Simulation summary

Al2GeSiAs2O12 (Cmm2, orthorhombic)
functional: DD-r2SCANH with spin-orbit coupling
Eg^dir − Eg (DD-r2SCANH): 0.00 eV

monoclinic Ga2S3 (Cc, monoclinic)
functional: DD-r2SCANH with spin-orbit coupling
Eg^dir − Eg (DD-r2SCANH): 0.00 eV

Ag4SiO4 (P4_2/n, tetragonal)
functional: DD-r2SCANH with spin-orbit coupling
Eg^dir − Eg (DD-r2SCANH): 0.50 eV

magnesium tin oxide Mg2SnO4 (P4_122, tetragonal)
functional: DD-r2SCANH with spin-orbit coupling
Eg^dir − Eg (DD-r2SCANH): 0.09 eV

titanium tin oxide TiSn6O8 (I-4, tetragonal)
functional: DD-r2SCANH with spin-orbit coupling
Eg^dir − Eg (DD-r2SCANH): 0.30 eV

ordered Sn0.875Ge1.125O3 (R3, rhombohedral)
functional: DD-r2SCANH with spin-orbit coupling
Eg^dir − Eg (DD-r2SCANH): 0.45 eV

Ba2Ca3Si2N6 (C2/c, monoclinic)
functional: DD-r2SCANH with spin-orbit coupling
Eg^dir − Eg (DD-r2SCANH): 0.27 eV

thallium titanium sulfide Tl4TiS4 (P2_1/c, monoclinic)
functional: DD-r2SCANH with spin-orbit coupling
Eg^dir − Eg (DD-r2SCANH): 0.03 eV

BeAl2SiAs4 (I-42m)
functional: DD-r2SCANH with spin-orbit coupling
Eg^dir − Eg (DD-r2SCANH): 0.00 eV

Ba2As7Br (P21/m)
functional: DD-r2SCANH with spin-orbit coupling
Eg^dir − Eg (DD-r2SCANH): 0.48 eV

Mo2Sb2O11 (R32, rhombohedral)
functional: DD-r2SCANH with spin-orbit coupling
Eg^dir − Eg (DD-r2SCANH): 0.05 eV

MgHfN2 (R-3m)
functional: DD-r2SCANH with spin-orbit coupling
Eg^dir − Eg (DD-r2SCANH): 1.21 eV

Pb3O4 (P21/c)
functional: DD-r2SCANH with spin-orbit coupling
Eg^dir − Eg (DD-r2SCANH): 0.00 eV

Zn2SnGeN4 (Pmn2_1, orthorhombic)
functional: DD-r2SCANH with spin-orbit coupling
Eg^dir − Eg (DD-r2SCANH): 0.00 eV

Mo2S7 (P3m1)
functional: DD-r2SCANH with spin-orbit coupling
Eg^dir − Eg (DD-r2SCANH): 0.53 eV

lutetium hafnium zirconium nitride LuHf2ZrN5 (Cmc2_1, orthorhombic)
functional: DD-r2SCANH with spin-orbit coupling
Eg^dir − Eg (DD-r2SCANH): 0.30 eV